Task: estimate the DFT-r2SCAN result for Ag3Be2AuSi2Se8 (space group P-4).
Answer: density ρ 5.72 g/cc, formation energy with respect to competing phases 49 meV/atom and cohesion energy 3.51 eV per atom

Task: estimate the DFT-PBEsol result for Li2PdCuH6 (space group Fm-3m).
Answer: density ρ 4.00 g/cc, formation energy with respect to competing phases 29 meV/atom and density of states at the Fermi level 0.13 per eV per atom

Q: What does DFT-r2SCAN give for Pt13Ag3 intermetallic (space group P-6m2)?
A: The density ρ is 19.05 g/cc, the formation energy with respect to competing phases is 60 meV/atom, the cohesion energy is 5.12 eV per atom and the density of states at the Fermi level is 0.98 per eV per atom.

Task: estimate the DFT-r2SCAN result for Pt2Mo-type MoNi2 (space group Immm).
Answer: density ρ 9.83 g/cc, formation energy with respect to competing phases 6 meV/atom, cohesion energy 5.02 eV per atom and density of states at the Fermi level 0.69 per eV per atom

Task: estimate the r2SCAN+rVV10 result for CdGeRb2Te4 (space group I-42m).
Answer: density ρ 5.17 g/cc, formation energy with respect to competing phases -28 meV/atom and cohesion energy 2.87 eV per atom

Q: What does DFT-r2SCAN give for BaO6 (space group C2/c)?
A: The density ρ is 3.40 g/cc, the formation energy with respect to competing phases is 76 meV/atom and the cohesion energy is 3.56 eV per atom.

Task: estimate the DFT-r2SCAN result for ThMo2O8 (thorium molybdate) (space group P-3m1).
Answer: density ρ 4.87 g/cc, formation energy with respect to competing phases 58 meV/atom and cohesion energy 6.28 eV per atom
In experiments on ThMo2O8 (β (orthorhombic, low-temperature), Pbca), the density is 5.01 g/cm³.

Q: What does DFT-r2SCAN give for ScHfAl intermetallic (space group P63/mmc)?
A: The density ρ is 6.81 g/cc, the formation energy with respect to competing phases is 95 meV/atom, the cohesion energy is 4.93 eV per atom and the density of states at the Fermi level is 0.80 per eV per atom.

Q: What does DFT-r2SCAN give for titanium niobium nitride (Ti4NbN5) (space group C2/m)?
A: The density ρ is 6.05 g/cc, the formation energy with respect to competing phases is 41 meV/atom, the cohesion energy is 6.68 eV per atom and the density of states at the Fermi level is 0.41 per eV per atom.

Q: What does DFT-r2SCAN give for tetragonal ZrOS (space group P4/nmm)?
A: The density ρ is 5.60 g/cc, the formation energy with respect to competing phases is 29 meV/atom and the cohesion energy is 6.58 eV per atom.
Experimentally, ZrOS (cubic, P213) has a density of 4.87 g/cm³.

Q: What does DFT-r2SCAN give for zinc palladium vanadium oxide (Zn2PdV2O8) (space group P-1)?
A: The density ρ is 4.78 g/cc, the formation energy with respect to competing phases is 22 meV/atom and the cohesion energy is 4.96 eV per atom.

Task: estimate the DFT-r2SCAN result for NbAl (space group P4/mmm).
Answer: density ρ 5.96 g/cc, formation energy with respect to competing phases 54 meV/atom, cohesion energy 5.36 eV per atom and density of states at the Fermi level 0.51 per eV per atom

Q: What does DFT-r2SCAN give for BiIn3PbS8Tl2 (space group C2/m)?
A: The density ρ is 6.26 g/cc, the formation energy with respect to competing phases is 53 meV/atom and the cohesion energy is 3.29 eV per atom.

Task: estimate the DFT-r2SCAN result for Ba2Pd2Au intermetallic (space group Cmce).
Answer: density ρ 8.58 g/cc, formation energy with respect to competing phases 43 meV/atom, cohesion energy 3.80 eV per atom and density of states at the Fermi level 0.65 per eV per atom

Q: What does DFT-r2SCAN give for potassium gallium arsenide (KGaAs4) (space group Pnma)?
A: The density ρ is 4.38 g/cc, the formation energy with respect to competing phases is 1 meV/atom and the cohesion energy is 2.93 eV per atom.

Q: What does DFT-PBEsol give for zirconium niobium molybdenum oxide (Zr3Nb2MoO) (space group Fd-3m)?
A: The density ρ is 7.98 g/cc, the formation energy with respect to competing phases is 36 meV/atom and the density of states at the Fermi level is 0.91 per eV per atom.

Q: What does DFT-r2SCAN give for beryllium aluminum boride (BeAlB) (space group F-43m)?
A: The density ρ is 2.56 g/cc, the cohesion energy is 4.61 eV per atom and the density of states at the Fermi level is 0.013 per eV per atom.

Q: What does r2SCAN+rVV10 give for AgInTeSe (space group I212121)?
A: The density ρ is 5.86 g/cc, the formation energy with respect to competing phases is 11 meV/atom and the cohesion energy is 3.16 eV per atom.

Q: What does DFT-r2SCAN give for iron palladium phosphide (FePdP) (space group P4/nmm)?
A: The density ρ is 7.75 g/cc, the cohesion energy is 4.43 eV per atom and the density of states at the Fermi level is 0.65 per eV per atom.

Task: estimate the DFT-r2SCAN result for LuMgNi2 intermetallic (space group Fm-3m).
Answer: density ρ 8.30 g/cc, formation energy with respect to competing phases 93 meV/atom, cohesion energy 4.07 eV per atom and density of states at the Fermi level 0.65 per eV per atom

Q: What does DFT-r2SCAN give for Ca3Mg6SnGeSi3 (space group P63)?
A: The density ρ is 2.85 g/cc, the formation energy with respect to competing phases is 47 meV/atom and the cohesion energy is 3.10 eV per atom.

Q: What does DFT-r2SCAN give for CuAl3Sb2Te2 (space group P-4m2)?
A: The density ρ is 4.70 g/cc, the formation energy with respect to competing phases is 19 meV/atom and the cohesion energy is 3.38 eV per atom.

Task: estimate the DFT-r2SCAN result for manganese beryllium boride (MnBeB3) (space group P21/m).
Answer: density ρ 4.22 g/cc, cohesion energy 5.25 eV per atom and density of states at the Fermi level 0.114 per eV per atom

Q: What does DFT-r2SCAN give for copper scandium sulfide (Cu3ScS4) (space group I-42m)?
A: The density ρ is 3.93 g/cc, the formation energy with respect to competing phases is 123 meV/atom, the cohesion energy is 4.21 eV per atom and the density of states at the Fermi level is 0.69 per eV per atom.

Q: What does DFT-r2SCAN give for BaFS (space group P4/nmm)?
A: The density ρ is 4.25 g/cc, the formation energy with respect to competing phases is 284 meV/atom, the cohesion energy is 4.60 eV per atom and the density of states at the Fermi level is 0.21 per eV per atom.

Task: estimate the DFT-r2SCAN result for MgTe2 (space group Pnnm).
Answer: density ρ 5.07 g/cc, formation energy with respect to competing phases 40 meV/atom and cohesion energy 2.76 eV per atom

Q: What does DFT-r2SCAN give for AlCl3 (space group R-3c)?
A: The density ρ is 2.72 g/cc, the formation energy with respect to competing phases is 147 meV/atom and the cohesion energy is 3.51 eV per atom.
As measured, AlCl3 (C2/m) has a cohesive energy of 3.59 eV per atom (heats of formation). As measured, AlCl3 (hexagonal) has a density of 2.44 g/cm³ (298 K, fused).

Q: What does DFT-r2SCAN give for hafnium titanium oxide (HfTi2O6) (space group P42/mnm)?
A: The density ρ is 6.16 g/cc, the formation energy with respect to competing phases is 41 meV/atom and the cohesion energy is 7.09 eV per atom.

Q: What does DFT-r2SCAN give for VO2F (vanadium dioxyfluoride) (space group Cc)?
A: The density ρ is 3.44 g/cc, the formation energy with respect to competing phases is 2 meV/atom and the cohesion energy is 5.45 eV per atom.

Q: What does DFT-r2SCAN give for Tl3In3Se2S4 (space group C2/m)?
A: The density ρ is 6.82 g/cc, the formation energy with respect to competing phases is 14 meV/atom and the cohesion energy is 3.21 eV per atom.

Task: estimate the DFT-r2SCAN result for aluminum titanium nitride (Al8Ti3N12) (space group Cm).
Answer: density ρ 3.54 g/cc and cohesion energy 5.88 eV per atom

Q: What does r2SCAN+rVV10 give for barium hafnium telluride (BaHfTe3) (space group Pnma)?
A: The density ρ is 6.98 g/cc, the formation energy with respect to competing phases is -2 meV/atom and the cohesion energy is 4.72 eV per atom.